Simulation summary

Within LDA, a film with its surfaces parallel to the (0001) planes of Mn3Co (about 8 Å thick) is found to have a work function of 5.32 eV.

Within PET-OMat-S (machine-learned potential), AuSnSb [P213, cubic] is found to have a lowest optical phonon at the zone centre (negative if imaginary) of 36.76 cm⁻¹.

Within HISS+SOC, the point defect Be_Ir in iridium dioxide (IrO2) [P42/mnm, tetragonal] (1 in 8) is found to have a density of states within about 0.4 eV of the Fermi level of 0.219 states/eV per atom.

Within HSE, a (100) slab of ordered Cd0.6Hg0.4S0.8Se0.2 [I-4m2, tetragonal] (6.3 Å film) is found to have a mean distance to the nearest neighbour of 2.508 Å, a distance between the film's outermost nuclei of 4.703 Å and a shortest distance between two atoms of 2.464 Å.

A (010) slab of Cs2PdBi2 [Cmcm, orthorhombic] (7.6 Å film) was studied in GGA-PBEsol, where its ionization potential equals 2.55 eV.

A free-standing 2D crystal of Sb3Se4 [R-3m, rhombohedral] (1 layer) was studied in PET-OMat-S (machine-learned potential) (remark: doubtful: it includes the strain energy of another functional's geometry), where its formation energy equals -0.19 eV per atom.

The point defect Zr_Y (next to 12 Y) in CaY3 [P-6m2, hexagonal] (1 in 27) was studied in r²SCAN, where its lattice constant a equals 3.675 Å, its lattice constant c equals 11.98 Å, its mean distance from the doped site to its 12 nearest neighbours equals 3.528 Å and its change in volume per atom equals -1.077 %.

The point defect I_Se (site 2 of 3) in Pb7S4Se3 [P1, triclinic] (1 in 6) was studied in WC (remark: doubtful: it includes the strain energy of another functional's geometry), where its substitution energy equals 0.68 eV.

Within r2SCAN+rVV10, antimony(III) sulfide (Sb2S3) [P21/m, monoclinic] is found to have a formation energy of -0.33 eV per atom. In experiments on Sb2S3 (amorphous, orange), the formation enthalpy is -36 kcal/mol (298 K).

Zr4CN3 [P4/mmm] was studied in PET-OMat-S (machine-learned potential), where its volume equals 12.4 Å³ per atom.

Cr substituting for Mo in Ba2NbMoO6 [Fm-3m] (1 in 4) was studied in r²SCAN, where its density of states within about 0.4 eV of the Fermi level equals 0.109 states/eV per atom, its spin polarisation near the Fermi level equals 20.59 %, its net spin moment of the cell equals 11.73 μB and its largest spin moment on one atom equals 2.579 μB.

Within DD-RSH-CAM, Cd2HgS3 [P1] is found to have a calculated widest gap near the Fermi level of 1.910 eV and a calculated gap between filled and empty levels of 1.910 eV.